crystal  space group  system  method  remark  result
SiH₃SiHSiH₃ adsorbed on the Si-terminated (10-12) face of TaSi₂ after preadsorption of 3.9 N(CH₃)₂ species per nm²  -  A = 1.53 nm²  RPBE//rev-vdW-DF2  the same calculation in rev-vdW-DF2 missed its lab check on clean surfaces; the layer rearranges into a higher form than its reference, and a lower one may exist; an adsorbed state may be short-lived; an adsorbate has partly split  ΔE_ads relative to the clean surface (positive = weaker adsorption) 1.43 eV
θ-Al₂O₃  -  nearest-neighbor V_Al–N_O pair, charge +1, spin 1/2, on the Al site with 4 O at a mean 1.77 Å and the O site with 3 Al at a mean 1.83 Å, about C1 symmetry, nucleus: O with 1 N at 1.20 Å and 2 Al at 2.00 to 2.07 Å, 1.2 Å from the atom with the most spin  DFT-HSE06  -  ¹⁷O Fermi contact term -8.37 MHz; electron–nuclear dipolar coupling constant T for ¹⁷O (A∥ = A_iso + 2T) -32.9 MHz; spin density integrated over the atom's Voronoi cell 0.165 electrons; s-orbital spin population in the atom's PAW sphere 0.001 electrons; site-projected net spin of p character (PAW sphere) 0.115 electrons
BAs  F-43m, #216  In_B at the B core of the 30° Shockley partial dislocation, Burgers vector 1/6⟨112⟩, line along ⟨110⟩, glide plane (111), core structure: glide set, with its core atoms paired along the line, one defect per 13.5 Å of line  DFT-r2SCAN  -  distance between indium and its closest atom in the bulk, charge 0 2.41 Å; net charge on the indium atom from Löwdin population analysis, for the bulk defect with total charge 0 0.17 e; relaxation volume in the bulk, charge state 0 24.1 Å3
the first transition state in the aqueous cleavage of the Si-O bond of Si(OH)2F-OSi(OH)3 (a cluster model of SiO2) by HF2⁻  -  6 further explicit waters, etchant at 1 mol/L, associative path; at this point: Si-F forms and H transfer  B3LYP-D4/C-PCM  -  Si(central)–O(leaving) bond length 1.636 Å; magnitude of the imaginary frequency ν‡ 191 cm⁻¹; forming Si–F bond distance 2.223 Å; attack angle relative to the bond to the leaving group 83 deg
BN  F-43m, #216  Moᵢ, neutral charge state  DFT-r2SCAN  -  Mo self-force constant along the softest principal axis 66.9 eV/Å²; intermediate principal value of the onsite force-constant tensor Φii of the molybdenum atom 69.7 eV/Å²; on-site force constant of Mo along the stiffest direction 77.5 eV/Å²
Zr  P6₃/mmc, #194  substitutional Ag on the Zr site at a prismatic ⟨a⟩ edge dislocation, slip vector 1/3⟨11-20⟩, slip plane (1-100), dislocation line parallel to [0001], linear defect density 1 per 10.2 Å  DFT-PBEsol  -  distance between Ag and its closest neighboring atom at the core 2.81 Å; net charge of Ag at the dislocation core from Löwdin population analysis 0.54 e; distance of the lowest-energy site from the dislocation core centre 1.7 Å; excess Voronoi volume of the lowest-energy site, evaluated in the undecorated dislocation core -4.2 %
monoclinic HfO₂  P2₁/c, #14  nearest-neighbor Hᵢ–In_Hf pair, charge -1, spin 1/2, about C1 symmetry, nucleus: Hf with 7 O at 2.07 to 2.25 Å, 3.2 Å from the atom with the most spin  DFT-HSE06  hardly checked against measurements for such a metal; this charge is never the stable one; the orbital term is left out, and may be large; the isotropic part lacks core polarization  ¹⁷⁷Hf Fermi contact hyperfine interaction -18.3 MHz; ¹⁷⁷Hf dipolar HFC A_dip (A∥ = A_iso + 2A_dip) 5.76 MHz
the reaction SiH4* → SiH3* + H* on Si-terminated Mo3Si(110) precovered with 17.7 F per nm²  -  1.35 nm² cell  harmonic transition-state theory on rev-vdW-DF2  this method missed its lab check on clean surfaces' barriers; the surface itself rearranges; the layer rearranges into a higher form than its reference, and a lower one may exist; the barrier may be too high, as the path starts above the reactants' lowest state  log10 kb (s⁻¹ per site, unit coverages) at 300 °C 7.8
monoclinic ZrO₂  P2₁/c, #14  nearest-neighbor N_O–Hf_Zr pair, net charge -1, at the O lattice position having 4 Zr atoms 2.15 to 2.27 Å away  DFT-r2SCAN  such values missed their lab check, which had only other elements  Zr 3d binding-energy shift from the defect-free crystal in the initial-state approximation (average of 2 atoms 2.6 Å from the defect center) -0.50 eV; Zr 3d binding energy shift relative to defect-free bulk in the initial-state approximation (single atom 3.0 Å from the defect centre) -0.51 eV; Zr 3d binding energy shift relative to defect-free bulk in the initial-state approximation (single atom 4.7 Å from the defect centre) -0.24 eV
shorted thin-film capacitor of wurtzite-structured Al₀.₆₇Sc₀.₃₃N(0001) with Ti-terminated TiN(111) as top and bottom electrodes  -  8 cation planes thick, ordered alloy with zigzag chains of the rarer cation, rock-salt TiN strained to fit the film, abrupt single-domain model, with Al in place of all the outermost cations at its top interface, at the bottom electrode  TASK on r2SCAN+rVV10 geometries  the same calculation in r2SCAN+rVV10 missed its lab check; the electrode is strained by up to 5.6%; includes any change in the interface's bonding  Φn(P away from electrode) − Φn(P toward electrode) -1.29 eV
reaction NiCp(NO)* → Ni(NO)* + (Cp)* on Ni-terminated δ-Ni2Si(100) (axes b < a < c) precovered with 4.8 I per nm²  -  A = 1.05 nm²  harmonic transition-state theory on RPBE//rev-vdW-DF2  the saddle has no imaginary mode on a rigid slab; may be too fast, as any rise to the separated fragments isn't counted; the reactant is unbound in this method, so this means little  decadic logarithm of the forward rate coefficient in s⁻¹ at 200 °C 2.1; decadic logarithm of the forward rate coefficient in s⁻¹ at 300 °C 3.9; decadic logarithm of the forward rate coefficient in s⁻¹ at 400 °C 5.2
the reaction N2O* → NO* + N* on Ru(0001) precovered with 5.9 Cl per nm²  -  1.02 nm² cell  harmonic transition-state theory on r2SCAN+rVV10//rev-vdW-DF2  the same calculation in rev-vdW-DF2 missed its lab check on clean surfaces' barriers  decadic logarithm of the forward rate coefficient in s⁻¹ at 200 °C 10.2; decadic logarithm of the forward rate coefficient in s⁻¹ at 300 °C 10.5; decadic logarithm of the forward rate coefficient in s⁻¹ at 400 °C 10.7; log10 kb (s⁻¹ per site, unit coverages) at 300 °C -6.4; log10(reaction probability per collision from the gas) at 300 °C, site blocking by the layer ignored 0.0
2H-AlN  -  nearest-neighbor Y_Al–B_Al pair, lowest-energy configuration for each charge state  DD-r2SCAN  not checked against measurements  relaxation volume in charge state 0 5.9 Å3; strain derivative of the formation energy in charge state 0 under tensile biaxial strain in the (001) plane -267 meV/%; lowest slope of formation energy vs. tensile strain among defect orientations, uniaxial stress along [100], charge 0 -146 meV/%; highest slope of formation energy vs. tensile strain among defect orientations, uniaxial stress along [100], charge 0 7 meV/%
IrSi  Pnma, #62  vacancy-assisted ruthenium migration, substitutional on the Ir site, paired with an Ir vacancy, b < a < c setting  RPBE on r2SCAN geometries  not checked against measurements  impurity–vacancy binding energy (positive if attractive) 0.04 eV
amorphous Ga-Zn-O with Ga:Zn = 5:1  -  O atom (bonded to 3 Ga; 2.75 Å from the defect) at an O vacancy holding two H (charge +2; as one H on metal and a hydroxyl; the missing O was bonded to 3 Ga; nearest metals Ga at 1.6 Å, Ga at 2.6 Å, Ga at 3.0 Å, Ga at 3.3 Å and Ga at 3.3 Å)  HSE06 on r2SCAN geometries  such values missed their lab check; a learned potential made the glass  ¹⁷O quadrupole coupling constant (C_Q) 6.38 MHz
slab of GaN with Si₃N₄-covered polar faces  -  N dangling bond (backed by three Ga) (charge -1; 0.9 Å into the GaN from the interface at the N face (000-1) of GaN; nearest its centre are N at 0.0 Å, Ga at 1.8 Å and Ga at 1.8 Å) in a stack  PBEsol on HSE06 geometries  atoms' shifts narrowly missed their lab check; one small model of the interface  average initial-state N 1s BE shift due to the defect for the 3 atoms in the higher-valued of 2 groups 3.1 Å from its center -0.43 eV; initial-state N 1s core-level shift (CLS) in binding energy due to the defect for a single atom at 3.2 Å from its centre (lower in value of 2 inequivalent sites there) -0.53 eV; average initial-state N 1s BE shift due to the defect for the 3 atoms in the higher-valued of 2 groups 3.2 Å from its center -0.43 eV